DFT results

Ti3Si5C8 (space group P-4, #81) by rSCAN -> mean electron effective mass 0.68 electron masses